Simulation summary

With dielectric-dependent PBE0, we obtain for the In₀.₈Ta₀.₂O₁.₇/AlGaAs₂ heterojunction (remark: a learned potential made the glass; this method failed its lab check) a calculated E_g of the dielectric of 3.548 eV.
With dielectric-dependent PBE0, we obtain for the Hf₀.₈Zr₀.₂O₁.₇₁N₀.₁₉/GaN heterojunction (remark: a learned potential made the glass) a calculated E_g of the dielectric of 5.285 eV.
Calculations on amorphous Si0.8Sc0.2O1.63N0.18 on monolayer WS2 with dielectric-dependent PBE0 (remark: a learned potential made the glass; this method failed its lab check) yield a calculated E_g of the dielectric of 7.414 eV.
Calculations on the Al₀.₇Sc₀.₃O₁.₅/MoTe₂ monolayer heterojunction with dielectric-dependent PBE0 (remark: a learned potential made the glass; this method failed its lab check) yield a calculated E_g of the dielectric of 6.778 eV.